At the HSE06 level, rhombohedral C51S in R3 shows a cell volume per atom of 5.8 A^3/atom.
According to r2SCAN, rhombohedral Hf2ZrN2 in R-3m has a shear modulus of 143 GPa and an E of 352 GPa.
At the r2SCAN level, trigonal TiNi3Cu(0001) surface in P-3m1 (spin-unpolarized) shows a WF of 4.72 eV.
According to r2SCAN, rhombohedral Cs2Zr3Nb6Sn4C6 in R-3 has a K0 of 42 GPa.
According to r2SCAN, monoclinic strontium phosphide in C2/m has a calculated electronic band gap of 1.95 eV.
According to r2SCAN, monoclinic Cr7Se12 in C2/m has a volumetric mass density of 5.27 g/cc, an E_compound − E_competing phases of 25 meV/atom, an atomization energy per atom of 3.62 eV atom⁻¹ and a N(EF) of 0.17 per eV per atom.
According to r²SCAN+rVV10, tetragonal MgPt3(114) surface in I4/mmm has a WF of 4.96 eV.
According to r2SCAN, monoclinic Y4NiTe3 in P2/c has a K0 of 56 GPa.
According to r²SCAN+rVV10, orthorhombic La4PtGa3 in Pmm2 has a ΔHf of -0.79 eV atom⁻¹.
According to r2SCAN, rhombohedral Ca4Hf3TiO12 in R-3 has a cell volume per atom of 13.1 A^3/atom.
According to HSE06, triclinic NaSb4I12Br7Cl24 in P1 has a calculated electronic band gap of 1.18 eV.
When La2(CN2)3 (phase not stated) is measured, the formation enthalpy is -229 kcal/mol (298 K). At the r2SCAN level, La2(CN2)3 in R-3c shows a ΔHf of -0.88 eV atom⁻¹.